DFT results

When orthorhombic BCoFe [Pmma] is calculated with DFT (r2SCAN), the electron occupation of the 3d subshell per iron atom is 6.6, the normalized first moment of the occupied Fe 3d projected density of states about EF is -3.53 eV, the electron occupation of the 3d subshell per cobalt atom is 7.8, the normalized first moment of the occupied Co 3d projected density of states about EF is -3.02 eV, the electron occupation of the 2p subshell per boron atom is 2.8 and the normalized first moment of the occupied B 2p projected density of states about EF is -5.09 eV.